First-principles data

Meep, on r²SCAN+U with the gap of HSE06 predicts that Cu2ZnTi2Ta2O12 in P222 has a WGP extinction ratio at 193 nm of 48.1 dB and a wire-grid polarizer transmittance at 193 nm of 28 %.